Pt₃TaS₆Te₂ (P6̄m2) by DFT-LDA (remark: doubtful: it includes the strain energy of another functional's geometry) -> formation energy from the elements -0.30 eV/atom
nickel monosilicide (NiSi) (Pmmn) by DFT (PBEsol) (remark: doubtful: it includes the strain energy of another functional's geometry) -> formation energy from the elements -0.53 eV/atom [measured: NiSi (Pnma): formation enthalpy = -20.5 kcal/mol (298 K)]
CuRu (P6̄m2) by DFT-LDA -> formation energy from the elements 0.35 eV/atom
Lu₂Y₂La₂O₉ (P3m1) by MACE-MPA-0 (machine-learned potential) -> formation energy from the elements -3.62 eV/atom
SiGe₅ (P2₁) by DFT-LDA -> formation energy from the elements 0.15 eV/atom
Al3B3N4Sb2 (P3m1) by PET-MAD-S 1.6 (machine-learned potential) (remark: doubtful: it includes the strain energy of another functional's geometry) -> formation energy from the elements 0.03 eV/atom
HfTa₂C₃ (Immm) by DFT (PBEsol) -> formation energy from the elements -0.81 eV/atom
InGaO3 (R32) by SevenNet-l3i5 (machine-learned potential) -> formation energy from the elements -1.65 eV/atom
strontium manganese trioxide (SrMnO₃) (I4/mcm) by DFT (PBE) (remark: doubtful: it includes the strain energy of another functional's geometry) -> formation energy from the elements -2.26 eV/atom
AlBNP (P6̄m2) by rVV10 -> formation energy from the elements -0.54 eV/atom
Pb2ZrRuO6 (P4/mmm) by SevenNet-0 (machine-learned potential) -> formation energy from the elements -1.66 eV/atom
SnO, sheet by DFT (PBE) -> formation energy from the elements -1.23 eV/atom